Calculated properties

- HfZr2SnSe8 (space group C2/m): PET-MAD-S 1.6 (machine-learned potential) (remark: doubtful: it includes the strain energy of another functional's geometry) formation energy -1.24 eV per atom
- AlN (space group Fm-3m), (110) surface, 8.6 Å film: PET-OMat-S (machine-learned potential) surface energy 3.09 J/m²
- TlCsClI (space group P4mm): PET-OMat-S+D3(BJ) (machine-learned potential) lowest optical phonon at the zone centre (negative if imaginary) 17.74 cm⁻¹
- AlGa2InO6 (space group Cm), neutral O-site vacancy (next to 1 Al and 2 Ga), 30-site supercell: DFT-PBEsol mean outward shift of the defect site's first shell of neighbours -0.049 Å, largest shift of a host atom 0.758 Å
- InAg (space group P3m1), (11-20) face, film 4.7 angstroms in thickness: DFT-PBEsol surface energy 0.67 J/m²
- delta3-MoN, neutral N-site vacancy (site 2 of 2), 32-site supercell: DFT-PBEsol density of states within about 0.4 eV of the Fermi level 0.444 states/eV per atom
- AlNi2As (space group Pmc21): DFT-PBEsol density of states within about 0.2 eV of the Fermi level 0.347 states/eV per atom, shear modulus (Hill average) 65.44 GPa, Young's modulus (Hill average) 170.9 GPa
- NaCl-type NaBr, (001) face, film 11.9 angstroms in thickness: DFT-PBEsol mean distance to the nearest neighbour 2.933 Å, distance between the film's outermost nuclei 9.012 Å, shortest distance between two atoms 2.906 Å